DFT results

We ran r²SCAN+rVV10 on monoclinic KGaI2Br2 (Cc) and found that its formation energy is -1.15 eV/atom.
We ran r²SCAN+rVV10 on orthorhombic Cs2MnGeCl6 (Amm2) and found that its density is 3.62 g/cm³, its energy above competing phases is 15 meV/atom and its cohesive energy is 3.49 eV/atom.
When TiO2 (I4/mmm) is calculated with r2SCAN, the density is 3.73 g/cm³, the energy above competing phases is 44 meV/atom and the cohesive energy is 6.74 eV/atom. Measurements on TiO2 (rutile, P42/mnm) find a density of 4.3 g/cm³ (298 K) and a cohesive energy of 6.5805 eV per atom (0 K).
We ran r2SCAN on rhombohedral copper scandium oxide and found that its electronic permittivity by r2SCAN is 5.53.
When triclinic Be3PoBr4 (P1) is calculated with HSE06, the theoretical band gap is 4.10 eV.
We ran rev-vdW-DF2 on tetragonal ThTe4 (P4/mcc) and found that its net magnetic moment is 0.00 μB/atom.
We ran HSE06 on tetragonal LiAlTiO4 (P4_122) and found that its theoretical least direct gap is 4.74 eV.
When tetragonal Ta2NbPd2 (I4/mmm) is calculated with r2SCAN, the volume is 16.7 Å³/atom.